GeIrPtSi(010) (Pmc2_1, No. 26), d_slab = 12.2 Å; r2SCAN+SOC; DOS near E_F (about ±0.2 eV) 0.189 states/eV per atom
MnNi3, (111)-oriented film, approximately 8 Å thick; DFT (PBE); DOS near E_F (about ±0.2 eV) 1.129 states/eV per atom; spin polarisation in the vicinity of the Fermi level -16.86 %; largest atomic spin magnetic moment 3.556 μB
AuZr2(101) (I4/mmm, No. 139), d_slab = 12.6 Å; DFT (PBEsol); DOS near E_F (about ±0.2 eV) 0.809 states/eV per atom
Al12W(001) (Im-3, No. 204), d_slab = 11.3 Å; DFT (PBEsol) (remark: doubtful: the k-mesh, or the interpolation on it, may be too coarse); DOS near E_F (about ±0.2 eV) 0.439 states/eV per atom
C3ScZr2 (I4/mmm, No. 139); rev-vdW-DF2; DOS near E_F (about ±0.2 eV) 0.322 states/eV per atom
Ge2HfPt (Pmn2_1, No. 31); BLYP; DOS near E_F (about ±0.2 eV) 0.369 states/eV per atom
MnP-type platinum monogermanide (Pnma, No. 62); DFT (PBEsol); DOS near E_F (about ±0.2 eV) 0.246 states/eV per atom
chromium monosilicide(11-20) (P6_3/mmc, No. 194), d_slab = 6.2 Å; DFT (LDA) (remark: doubtful); DOS near E_F (about ±0.2 eV) 0.933 states/eV per atom
CNTaTi(11-20) (R3m, No. 160), d_slab = 6.1 Å; DFT (r2SCAN) (remark: doubtful); DOS near E_F (about ±0.2 eV) 0.401 states/eV per atom
Fe3Ni2(110) (C2/m, No. 12), d_slab = 7.5 Å; DFT (PBE); DOS near E_F (about ±0.2 eV) 1.081 states/eV per atom; spin polarisation in the vicinity of the Fermi level -67.67 %; largest atomic spin magnetic moment 2.983 μB
CuAu-type BiNa(110), d_slab = 12.0 Å; DFT (PBEsol); DOS near E_F (about ±0.2 eV) 0.549 states/eV per atom
CrB-type strontium monosilicide(001), d_slab = 10.1 Å; DFT (PBEsol) (remark: doubtful); DOS near E_F (about ±0.2 eV) 0.328 states/eV per atom
silver(111) (Fm-3m, No. 225), d_slab = 14.0 Å; DFT (PBEsol); DOS near E_F (about ±0.2 eV) 0.279 states/eV per atom
Sb2Zn(001) (Pa-3, No. 205), d_slab = 9.8 Å; optB88-vdW; DOS near E_F (about ±0.2 eV) 0.336 states/eV per atom
FeNi4Pd2(100) (C2/m, No. 12), d_slab = 12.7 Å; DFT (PBEsol); DOS near E_F (about ±0.2 eV) 1.327 states/eV per atom; spin polarisation in the vicinity of the Fermi level -75.60 %; largest atomic spin magnetic moment 2.967 μB
CrB-type CaSi (Cmcm), (001) surface, 9.7 Å film; r2SCAN+D3(BJ) (remark: doubtful); DOS near E_F (about ±0.2 eV) 0.210 states/eV per atom
CoNiSi4(11-20) (R-3m, No. 166), d_slab = 3.8 Å; WC; DOS near E_F (about ±0.2 eV) 0.487 states/eV per atom
GeNiPd(100) (P4/nmm, No. 129), d_slab = 3.6 Å; DFT (PBE) (remark: doubtful); DOS near E_F (about ±0.2 eV) 0.431 states/eV per atom
FeB-type hafnium monosilicide; DFT (PBEsol); DOS near E_F (about ±0.2 eV) 0.227 states/eV per atom
AuGa(100) (Pnma, No. 62), d_slab = 6.2 Å; DFT (LDA); DOS near E_F (about ±0.2 eV) 0.355 states/eV per atom
BC2Sc2, (110)-oriented film, thickness ≈ 9 Å, Ga substituted for the outermost Sc; DFT (PBE); DOS near E_F (about ±0.2 eV) 0.335 states/eV per atom
gadolinium nitride, (001)-oriented film, approximately 10 Å thick; DFT (PBE); DOS near E_F (about ±0.2 eV) 0.018 states/eV per atom; largest atomic spin magnetic moment 6.797 μB; spin polarisation in the vicinity of the Fermi level 86.70 %
hcp lanthanum(10-10) (P6_3/mmc, No. 194), d_slab = 9.5 Å; revPBE+D3(BJ); DOS near E_F (about ±0.2 eV) 1.729 states/eV per atom
Al2FeMn(110) (P4/mmm, No. 123), d_slab = 8.1 Å; DFT (PBEsol); DOS near E_F (about ±0.2 eV) 0.898 states/eV per atom; spin polarisation in the vicinity of the Fermi level -52.86 %; largest atomic spin magnetic moment 2.740 μB
rhombohedral antimony(11-20) (R-3m, No. 166), d_slab = 13.0 Å; DFT (PBEsol); DOS near E_F (about ±0.2 eV) 0.317 states/eV per atom
Fe3Pt, (111)-oriented film, approximately 11 Å thick; revPBE; DOS near E_F (about ±0.2 eV) 1.136 states/eV per atom; spin polarisation in the vicinity of the Fermi level -69.86 %; largest atomic spin magnetic moment 2.904 μB
B20 MnSi (P213), (001) surface, 4.5 Å film; DFT (PBE); DOS near E_F (about ±0.2 eV) 0.634 states/eV per atom; spin polarisation in the vicinity of the Fermi level -20.90 %; largest atomic spin magnetic moment 2.781 μB
L12 Cu3Pd(111) (Pm-3m, No. 221), d_slab = 6.4 Å; PW91 (remark: doubtful); DOS near E_F (about ±0.2 eV) 0.255 states/eV per atom
hcp gadolinium(0001), d_slab = 5.8 Å; revPBE (remark: doubtful); DOS near E_F (about ±0.2 eV) 1.588 states/eV per atom; spin polarisation in the vicinity of the Fermi level 40.73 %
tungsten dioxide, (100)-oriented film, approximately 10 Å thick; DFT (r2SCAN); DOS near E_F (about ±0.2 eV) 0.378 states/eV per atom
Cu2Ge2Th(100) (I4/mmm, No. 139), d_slab = 8.3 Å; DFT (r2SCAN); DOS near E_F (about ±0.2 eV) 0.455 states/eV per atom
MoW2 (Cmmm, No. 65); DFT (PBE); DOS near E_F (about ±0.2 eV) 0.526 states/eV per atom